Crystal	Symmetry	System	Method	Remark	Result
4H-silicon carbide	No. 186	vacancy-F pair (V<sub>C</sub>–F<sub>C</sub>), kk configuration on C sites, total magnetic moment 1 μ_B for q = +2 and 0 μ_B for q = +1, metastable configuration for q = +1	DFT-r2SCAN	-	ΔQ (+2/+1) 1.21 amu^½ Å; ΔR<sub>max</sub> between charge states +2 and +1 0.18 Å
zinc-blende GaP	F-43m	interstitial Ga, net spin 0 μB at charge +1 and 1 μB at charge 0	HISS	one charge is never the lowest (negative U)	ΔQ (+1/0) 11.66 amu^½ Å; ΔR<sub>max</sub> between charge states +1 and 0 1.15 Å
wurtzite AlN	P63mc	W on Al's site, net spin 2 μB at charge +1 and 3 μB at charge 0	DD-r²SCAN	the spin is unsure	ΔQ (+1/0) 3.91 amu^½ Å; ΔR<sub>max</sub> between charge states +1 and 0 0.26 Å
α-alumina	-	As at the O position, net spin moment: 0 μB for charge +3, 1 μB for charge +2, metastable defect configuration for charge +3	DFT-r2SCAN	it has rearranged away from the named sites; one charge is never the lowest (negative U)	ΔQ (+3/+2) 3.61 amu^½ Å; ΔR<sub>max</sub> between charge states +3 and +2 0.34 Å
H interstitial near the interface between h-BN and monolayer MoS<sub>2</sub>	-	3.6 Å into the h-BN from interface 2, bonded to 1 N at charge +1, bonded to 2 B at charge -1	HSE06+D3(BJ)	one site in one model; one charge is only metastable; includes a wider rearrangement of the stack; not converged with the cell's size; this method missed its lab check; includes rebonding	ΔQ (+1/0) 3.8 amu^½ Å
beta-silicon nitride	-	C-B pair (C<sub>N</sub>–B<sub>Si</sub>), N site type: 3 × Si at mean 1.73 Å, spin polarization 0 μB at q = 0 and 1 μB at q = -1	DFT-r2SCAN	-	ΔQ (0/-1) 3.01 amu^½ Å; ΔR<sub>max</sub> between charge states 0 and -1 0.50 Å
bixbyite indium oxide	-	Co at the In position, In site type: 6 × O at mean 2.18 Å, spin polarization 4 μB at q = 0 and 3 μB at q = -1	DFT-r2SCAN	the spin is unsure; a lower electronic state was found; one charge would lose its carrier to a band	ΔQ (0/-1) 1.28 amu^½ Å; ΔR<sub>max</sub> between charge states 0 and -1 0.12 Å
cubic diamond (carbon)	-	Cd at a substitutional site, M<sub>tot</sub> = 1 μ_B at q = -1, M<sub>tot</sub> = 0 μ_B at q = -2	DD-r²SCAN	-	ΔQ (-1/-2) 0.53 amu^½ Å; ΔR<sub>max</sub> between charge states -1 and -2 0.04 Å
ordered Hf<sub>0.5</sub>Zr<sub>0.5</sub>O<sub>2</sub>	No. 7	H-W pair (H<sub>i</sub>–W<sub>Hf</sub>), M<sub>tot</sub> = 0 μ_B at q = +3, M<sub>tot</sub> = 1 μ_B at q = +2	DFT-HSE06	the pair isn't bound at some charges	ΔQ (+3/+2) 2.04 amu^½ Å; ΔR<sub>max</sub> between charge states +3 and +2 0.14 Å
tetragonal SrTiO3	I4/mcm	Re on Ti's site, net spin 2 μB at charge +1 and 3 μB at charge 0	DFT-r2SCAN	depends on the cell's size; may include a distortion of the host itself	ΔQ (+1/0) 1.35 amu^½ Å; ΔR<sub>max</sub> between charge states +1 and 0 0.06 Å
A-lanthanum oxide	-	Sn at the La position, M<sub>tot</sub> = 1 μ_B at q = 0, M<sub>tot</sub> = 0 μ_B at q = -1	DD-r²SCAN	one charge is never the lowest (negative U)	ΔQ (0/-1) 2.84 amu^½ Å; ΔR<sub>max</sub> between charge states 0 and -1 0.18 Å